Calculated properties

At the hybrid DFT (HSE06) level, Hf4O2AsTe (space group P-6m2) shows a density of states within about 0.2 eV of the Fermi energy of 0.512 states/eV per atom.

At the DFT (r2SCAN) level, Al2InN3 (space group P3m1, no. 156) (pressurized to 3 GPa) (remark: without LO-TO splitting) shows a highest optical phonon frequency at Γ of 820 1/cm.

According to PBEsol+DMFT, Ta4Ti (space group R-3m, no. 166) (under biaxial strain of -1.2% in the (0001) plane) has a calculated band gap E_g of 0.00 eV.

At the HSE06+BSE level, AlO3Sc (space group P21/m, no. 11) (under biaxial strain of +3% in the (100) plane) shows a binding energy of the first direct exciton of 1.375 eV, an E_X (lowest bright state) of 5.308 eV and a refractive index at 589 nm including excitonic effects of 1.945.

According to PET-OMAD-S (machine-learned potential), Ge2HfO8Sn (space group Cmmm, no. 65) has a bulk modulus of 214 GPa.

At the SevenNet-l3i5 (machine-learned potential) level, BaBr2CdO2Pb (space group Cm, no. 8) shows a bulk modulus of 28 GPa.

According to DFT (LDA), AsGe2P3Zn2 (space group C2, no. 5) has a hole effective mass m_h* harmonically averaged over directions of 0.169 m_0.

At the DFT (r2SCAN) level, AsGa5PSb3 (space group R3m, no. 160) ((10-10) plane strained biaxially by +1.6%, remaining dimensions unchanged) shows a mean nearest-neighbour (NN) spacing of 2.527 Å, a d_min(P–first shell) of 2.386 Å and a longest P–neighbour distance in the first coordination sphere of 2.541 Å.

According to PET-MAD-S 1.6 (machine-learned potential), Li8PoTe3 (space group Pm-3m) has a bulk modulus of 26 GPa.

At the SevenNet-l3i5 (machine-learned potential) level, Be2HgTe4Zn (space group Cm, no. 8) shows a wavenumber of the lowest-lying optical phonon at the Brillouin zone centre (negative if imaginary) of 25.27 1/cm.

At the MS-PBEl level, AlLaZn (space group C2/m, no. 12) shows a density of states within about 0.2 eV of the Fermi energy of 0.699 states/eV per atom.

At the DFT-PBEsol level, half-Heusler CoGeV shows a mean atomic volume of 13.4 Å3/atom.

At the PET-OMAD-S (machine-learned potential) level, Pd2SnY (space group Fm-3m, no. 225) (pressurized to 5 GPa) shows a wavenumber of the lowest-lying optical phonon at the Brillouin zone centre (negative if imaginary) of 83.41 1/cm.

According to DD-r2SCANH+SOC, Ba2Ga2NbO10Ta (space group P-1, no. 2) (under biaxial strain of +2.4% in the (001) plane) has a calculated E_g^dir of 5.708 eV.

According to r2SCAN+D3(BJ), HfSe2Te2Ti (space group P-3m1, no. 164) (+1.5% strain applied along the [11-20] axis) (remark: without LO-TO splitting) has a highest optical phonon frequency at Γ of 270 1/cm.

According to LAK, AlAsGaSb (space group Pmm2, no. 25) (under biaxial strain of -1.5% in the (001) plane) has an energy difference ΔE with respect to the unstrained lattice of 3.607 meV/atom and a mean in-plane stress (negative in compression) of -1.553 GPa.